First-principles data

formula; space group; case; experiment; functional; remark; result
ScInO2; C2/m, #12; -; -; HISS; -; volume 15.0 Å³ per atom
In2CuAgNi2; P3m1, #156; (11-20) in-plane biaxial strain of -1%; -; SevenNet-l3i5 (machine-learned potential); without LO-TO splitting; highest zone-center phonon 195 cm⁻¹
NiSiP2; P-4m2, #115; -; -; r2SCAN-L; -; theoretical band gap 0.00 eV
SrHfO3 (strontium hafnate); C2/m, #12; -; SrHfO3 (cubic perovskite, Pm-3m): band gap = 6.1 eV; HSE06 hybrid DFT; -; theoretical band gap 5.26 eV
Hf3S2; I4/mmm, #139; -; -; rVV10; -; formation energy -1.17 eV per atom
Zn4Mg3S5Se2; R3m, #160; -; -; r2SCAN meta-GGA; -; volume 21.8 Å³ per atom
rock-salt NaF; Fm-3m; -; band gap = 11.6 eV (NaCl structure); DFT-LDA; -; theoretical band gap 6.09 eV
InAlTe3; P21/m; +2.4% shear strain between [010] and [001]; -; r2SCAN+D3(BJ); -; theoretical smallest direct gap 0.894 eV
SbScO3; R3m, #160; -; -; DFT-LDA; -; volume 14.0 Å³ per atom
BaNa2Mg; Fm-3m; -; -; DFT (PBEsol); -; volume 36.4 Å³ per atom
RbNa2Sc3Se6; Cm; -; -; r2SCAN meta-GGA; -; "density 4.072 g/cm³; mean distance to the nearest neighbour 2.803 Å; lattice constant a 6.848 Å; lattice constant b 11.86 Å; lattice constant c 7.778 Å; β of the conventional cell 107.1 °"
AgYBaSTeSe; Cmc2_1, #36; -; -; r2SCAN meta-GGA; -; "mean electronic relative permittivity 6.797; long-wavelength refractive index (mean over directions) 2.607"